Calculated properties

Crystal; Symmetry; Case; Theory; Remark; Result
Ga₃Fe₁₃; Amm2, no. 38; -; r2SCAN; -; "density of states within about 0.4 eV of the Fermi level 0.518 states/eV per atom; spin polarisation near the Fermi level -38.38 %; largest spin moment on one atom 2.728 μB"
MnB; Cmcm; Rh substituting for Mn, 1 in 12; HSE12s; doubtful: it relaxed to a cell whose proportions differ from the given one's by over 8%; "density of states within about 0.4 eV of the Fermi level 0.188 states/eV per atom; spin polarisation near the Fermi level -3.14 %; net spin moment of the cell 44.26 μB; largest spin moment on one atom 4.177 μB"
Ga₅Mg₆N; R3̄c, no. 167; neutral missing Ga atom (10-fold site), 24-atom simulation cell; r2SCAN; -; density of states within about 0.4 eV of the Fermi level 0.213 states/eV per atom
BiPtRaO₆; P312, no. 149; neutral missing O atom, 27-atom simulation cell; HSE06; -; density of states within about 0.4 eV of the Fermi level 0.436 states/eV per atom
Ga₃InRh₄Ca₂; P4̄m2, no. 115; neutral antisite In on the Rh sublattice (site 1 of 3), 30-atom simulation cell; PBEsol; -; density of states within about 0.4 eV of the Fermi level 0.449 states/eV per atom
AlV₃Zr₂; R3̄m, no. 166; Zn on the Al site, 1/4 substitution; GAM; -; density of states within about 0.4 eV of the Fermi level 1.597 states/eV per atom
Ti₂ZrN₃; P3̄m1, no. 164; -; PBEsol; -; density of states within about 0.4 eV of the Fermi level 0.371 states/eV per atom
BaIrPtS6; P312; -; SCAN; -; density of states within about 0.4 eV of the Fermi level 0.768 states/eV per atom
Y3NiCu2Al3; P31m; -; PBEsol; -; density of states within about 0.4 eV of the Fermi level 0.741 states/eV per atom
Ti₅Si₃; P6₃/mcm, no. 193; Hf on the Ti site (8-fold site), 1/30 substitution; r2SCAN; -; density of states within about 0.4 eV of the Fermi level 0.640 states/eV per atom
SnAl₁₁W₄Hf₈; C2/m, no. 12; -; r2SCAN; -; density of states within about 0.4 eV of the Fermi level 0.542 states/eV per atom
In₈RhCa₂; P4/mmm, no. 123; neutral missing In atom (site 2 of 3), 33-atom simulation cell; N12; -; density of states within about 0.4 eV of the Fermi level 0.446 states/eV per atom